crystal  space group  system  functional  remark  result
InAl2GaP3As  Pm  -  r²SCAN  -  polycrystalline P-wave velocity 6.085 km s⁻¹; isotropic aggregate VS 3.452 km s⁻¹; θD from elastic constants 406.3 K
monoclinic HgRhIr2La2  C2/m  -  GGA-PBEsol  -  E_f -0.51 eV atom⁻¹
cubic GaCo2Hf  Fm-3m  v_Hf[0], 32-atom cell  r²SCAN  doubtful  density of electronic states g(E) within roughly 0.4 eV on either side of the Fermi level 0.691 states/eV per atom; DOS spin polarization near EF -3.86 %; cell spin magnetic moment 10.04 μ_B; maximum local spin moment 0.932 μ_B
tetragonal AgEuSeF  P4/nmm  (100) surface, 10.2 Å film  HSE  -  maximum local spin moment 6.861 μ_B
triclinic TiLi2K2S4  P1  -  GGA-PBEsol  -  E_f -1.27 eV atom⁻¹
MnFeAl  I4mm  -  HSE12  -  total magnetic moment per atom 1.99 μB/atom
orthorhombic NbCu3S2Te2  Cmm2  P_S, 1 in 8  HSE  -  ΔE_sub 2.08 eV
SnGe4Se2Te3  R3m  (11-20) surface, 8.3 Å film  HSE  -  γ_surf 0.18 J m⁻²